First-principles data

Calculations on decohesion at a (111) layer of selenium atoms substituting for rhodium in cubic Rh (space group Fm-3m, no. 225) (4.0 Se per nm² or 1 per 4 primitive cells of the plane, neutral cell, cut between atomic planes 2.19 Å apart) with r2SCAN+rVV10 on r2SCAN geometries (remark: the same calculation in r2SCAN missed its lab check; r2SCAN probably overstates the clean faces' magnetism) yield a change in relaxed ideal work of fracture per Se atom (energy at the new surface minus that in the bulk, negative if embrittling) of -2.15 eV and a relative change in relaxed work of separation with respect to the pure crystal of -25.9 %.